Calculations on Li-doped CuGaSe<sub>2</sub> (10^17.2 cm⁻³) grown at 915 °C with an anion share of 1 and a Cu share of 1 with HSE (33% exact exchange) defect energies with mass action (remark: a lower limit) yield a log₁₀(solubility/cm⁻³) of 21.50.
Calculations on Li-doped CuInSe<sub>2</sub> (10^17.2 cm⁻³) grown at 600 °C with an anion share of 1 and a Cu share of 1 with VASP (PBEsol with hybrid band edges) (remark: a lower limit) yield a log₁₀(solubility/cm⁻³) of 21.50.
Calculations on ZnTe (dopant: Li, doping density: 10^16/cm³, growth: 570 °C at anion share 1) with HSE (33% exact exchange) defect and phase energies in mass action yield a log₁₀(solubility/cm⁻³) of 19.17 and a dopant supersaturation of -0.843 eV.
Calculations on CuBr (dopant: Li, doping density: 10^15/cm³, growth: 150 °C at anion share 1) with HSE (33% exact exchange) defect energies with mass action (remark: a lower limit) yield a log₁₀(solubility/cm⁻³) of 21.50.